Simulation summary

copper vanadium selenide (Pmn2_1), neutral copper vacancy defect by r2SCAN => net magnetic moment of the vacancy supercell relative to the pristine supercell 0.00 Bohr magnetons
CuCd3InS5 (C2), neutral Cu vacancy by r2SCAN => net magnetic moment of the vacancy supercell relative to the pristine supercell 0.00 Bohr magnetons
ThMo6Se3S5 (R3), neutral selenium vacancy defect by r²SCAN+rVV10 => net magnetic moment of the vacancy supercell relative to the pristine supercell 0.00 Bohr magnetons
Li2MgHfZrN4 (R3m), neutral nitrogen vacancy defect by r2SCAN => net magnetic moment of the vacancy supercell relative to the pristine supercell 0.00 Bohr magnetons
Si9O2N6 (P2_1), neutral nitrogen vacancy defect by r2SCAN => net magnetic moment of the vacancy supercell relative to the pristine supercell 1 Bohr magnetons
Th3MnSi5 (Imma), neutral manganese vacancy defect by r2SCAN => net magnetic moment of the vacancy supercell relative to the pristine supercell 3.69 Bohr magnetons
CaBe2N2 (P4/mbm), neutral nitrogen vacancy defect by r2SCAN => net magnetic moment of the vacancy supercell relative to the pristine supercell 0.00 Bohr magnetons
HfTi2AlN (Cmcm), neutral nitrogen vacancy defect by r2SCAN => net magnetic moment of the vacancy supercell relative to the pristine supercell 0.00 Bohr magnetons